| Compound | Space group | Case | Method | Remark | Result |
|---|---|---|---|---|---|
| ordered Hf0.5Zr0.5O2 | Cmmm | substitutional K on the Hf site (K_{Hf}) | DD-RSH-CAM | - | trap level E_t − E_v (0/+) 1.74 eV; donor ionization energy (0/+) 4.78 eV; trap level E_t − E_v (2−/0) 1.79 eV; trap depth E_c − E_t (2−/0) 4.73 eV; trap level E_t − E_v (3−/2−) 1.90 eV; trap depth E_c − E_t (3−/2−) 4.63 eV |
| ZrSiO4 | I41/amd | C on Si's site | DFT-HSE06 | the host's gap may be too narrow | trap level E_t − E_v (0/+) 1.32 eV; donor ionization energy (0/+) 5.14 eV |
| 4H-SiC | - | Ga-Ga pair (Ga_{Si}–Ga_{Si}), lowest formation energy configuration for each q | DFT-r2SCAN | the spin is unsure; not checked against measurements | acceptor ionization energy (−/0) 0.27 eV; dε(0/-1)/dP, referenced to the VBM 2 meV/GPa; pressure coefficient of the energy separation from the (0/-1) level up to the CBM 0 meV/GPa |
| one excess Rh atom in amorphous carbon hydrogenated to 36 at.% H | - | ensemble mean over amorphous models, lowest-energy site in each | r²SCAN+rVV10 on r²SCAN geometries | not checked against measurements; the glass is a bond-switching model | trap level E_t − E_v (0/+) 0.00 eV; acceptor ionization energy (−/0) 1.90 eV |
| c-BAs | - | substitutional Sb on the B site (Sb_{B}), lowest formation energy configuration for each q | DFT-HSE06 | not checked against measurements | trap level E_t − E_v (0/+) 1.32 eV; dε(+1/0)/dP, referenced to the VBM -3 meV/GPa; pressure coefficient of the energy separation from the (+1/0) level up to the CBM -4 meV/GPa |
| N-for-O substitution in amorphous Ga-Zn oxide with 5 Ga to every 1 Zn | - | at an O site with original Ga–O bond lengths of 1.84, 1.88 and 1.90 Å | DFT-HSE06 | a learned potential made the glass; not checked against measurements, and a related check on crystals missed; one site in one model | trap level E_t − E_v (−/+) 1.70 eV |
| tetragonal rutile SnO2 | - | Sn vacancy (V_{Sn}), N↑ − N↓ equivalent to 0 μB at q = 0 and 1 μB at q = -1, higher-lying local minimum at q = 0 | DFT-HSE06 | the same atoms are lower as another defect | acceptor ionization energy (−/0) 1.42 eV; trap depth E_c − E_t (−/0) 1.44 eV |
| YAl3N4 | Cm | Pd on Y's site, an ordered alloy | r²SCAN with HSE06 band edges | less sure for a partly filled d or f shell; the host's gap may be too narrow | trap level E_t − E_v (+/2+) 0.60 eV; trap depth E_c − E_t (+/2+) 3.11 eV; trap level E_t − E_v (0/+) 1.43 eV; donor ionization energy (0/+) 2.28 eV; acceptor ionization energy (−/0) 2.05 eV; trap depth E_c − E_t (−/0) 1.66 eV |
| ordered Ga0.5Al0.5Sb | P-4m2 | substitutional Pd on the Ga site (Pd_{Ga}), atomically ordered alloy | DD-RSH-CAM | spin-orbit coupling matters here, and is left out; may be too deep; less sure for a partly filled d or f shell; a lower state may be missing | acceptor ionization energy (−/0) 0.45 eV; trap depth E_c − E_t (−/0) 0.71 eV; trap level E_t − E_v (2−/−) 0.82 eV; trap depth E_c − E_t (2−/−) 0.34 eV |
| an adatom of Ti on free-standing monolayer WSe2 (2H) under 4% biaxial tension | - | - | r²SCAN+rVV10 | such values missed their lab check | trap level E_t − E_v (+/2+) -0.22 eV; trap depth E_c − E_t (+/2+) 1.34 eV; (+2/+1) transition level referenced to vacuum -5.62 eV |
| ordered GeSe0.25S0.75 | P-1 | substitutional Si on the Ge site (Si_{Ge}), ordered alloy, Wyckoff position 2i, coordinated by 3 S at an average distance of 2.44 Å | DD-RSH-CAM | a charge may not be stable | trap level E_t − E_v (0/+) 0.10 eV; donor ionization energy (0/+) 1.47 eV |
| ordered Mg0.25Zn0.75Se | P-43m | W interstitial (W_{i}), atomically ordered alloy | r²SCAN with HSE06 band edges | a lower state may be missing; spin-orbit coupling matters here, and is left out; less sure for a partly filled d or f shell; a charge may not be stable; the host's gap may be too narrow | trap level E_t − E_v (0/+) 2.35 eV; donor ionization energy (0/+) 0.29 eV; acceptor ionization energy (−/0) 2.50 eV; trap depth E_c − E_t (−/0) 0.14 eV |
| Zr-site Co in free-standing 1T-ZrS2 single layer | - | - | r²SCAN+rVV10 | such values missed their lab check | acceptor ionization energy (−/0) 0.47 eV; trap depth E_c − E_t (−/0) 1.06 eV; (0/-1) transition level referenced to vacuum -6.33 eV; trap level E_t − E_v (2−/−) 1.50 eV; trap depth E_c − E_t (2−/−) 0.04 eV; (-1/-2) transition level referenced to vacuum -5.30 eV |
| ZB GaAs | - | Mg-Ga pair (Mg_{Ga}–Ga_{As}), lowest formation energy configuration for each q | DFT-HSE06 | - | trap level E_t − E_v (0/3+) 0.03 eV; dε(+3/0)/dP, referenced to the VBM -21 meV/GPa; pressure coefficient of the energy separation from the (+3/0) level up to the CBM 138 meV/GPa |
| ordered ZnSe0.25S0.75 | P-43m | substitutional Cl on the S site (Cl_{S}), atomically ordered alloy | r²SCAN with HSE06 band edges | the host's gap may be too narrow; this method missed its lab check | trap level E_t − E_v (−/+) 2.87 eV; trap depth E_c − E_t (−/+) 0.16 eV |
| c-In2O3 | - | substitutional Te on the O site (Te_{O}), N↑ − N↓ equivalent to 1 μB at q = +3 and 0 μB at q = +2, higher-lying local minimum at q = +3 | HISS | it has rearranged away from the named sites; one charge is never the lowest (negative U); this method missed its lab check | trap level E_t − E_v (2+/3+) 1.13 eV; trap depth E_c − E_t (2+/3+) 2.41 eV |
| zinc-blende InP | F-43m | C on P's site next to a vacancy of P, in its lowest form at each charge | DFT-HSE06 | - | trap level E_t − E_v (0/2+) 0.47 eV; dε(+2/0)/dP, referenced to the VBM -104 meV/GPa; pressure coefficient of the energy separation from the (+2/0) level up to the CBM 192 meV/GPa |
| GaAl3P4 | P-43m | Zr on Ga's site, an ordered alloy | DFT-HSE06 | less sure for a partly filled d or f shell; this method missed its lab check | trap level E_t − E_v (0/+) 1.68 eV; donor ionization energy (0/+) 0.62 eV |
| 1T-HfS2 | P-3m1 | Be on Hf's site | DD-RSH-CAM | - | trap level E_t − E_v (2−/0) 0.98 eV; trap depth E_c − E_t (2−/0) 1.08 eV |
| Si2N2O | Cmc2_1 | P-C pair (P_{Si}–C_{N}), lowest formation energy configuration for each q | DFT-r2SCAN | the pair may not be bound; not checked against measurements | trap level E_t − E_v (2−/0) 4.93 eV; dε(0/-2)/dP, referenced to the VBM 54 meV/GPa; pressure coefficient of the energy separation from the (0/-2) level up to the CBM 13 meV/GPa |
| diamond cubic Si | Fd-3m | Pt on Si's site next to interstitial Li, net spin 0 μB at charge +1 and 1 μB at charge 0 | DD-r²SCAN | the spin is unsure | trap level E_t − E_v (0/+) 0.48 eV; donor ionization energy (0/+) 0.67 eV |
| oxygen interstitial defect in a-Ga-Zn-O, Ga/Zn = 1/2 | - | at a site where it rests at charge 0 as a peroxide ion, with O bonded to Ga at 1.97 Å, Zn at 2.29 Å, and O bonded to Zn at 2.05 Å, Ga at 2.11 Å, Zn at 2.21 Å | DFT-HSE06 | a learned potential made the glass; not checked against measurements, and a related check on crystals missed; one site in one model | trap level E_t − E_v (2−/0) 1.68 eV |
| Nb_ad on free-standing ML 2H-WS2 | - | - | dielectric-dependent range-separated hybrid r²SCAN | the same atoms are lower as another defect; such values missed their lab check | trap level E_t − E_v (0/+) 1.46 eV; donor ionization energy (0/+) 1.47 eV; (+1/0) transition level referenced to vacuum -4.97 eV |
| ordered InAs0.25P0.75 | P-43m | Pt interstitial (Pt_{i}), atomically ordered alloy | DD-RSH-CAM | a lower state may be missing; spin-orbit coupling matters here, and is left out; less sure for a partly filled d or f shell; this method missed its lab check | trap level E_t − E_v (0/+) 0.33 eV; donor ionization energy (0/+) 0.85 eV |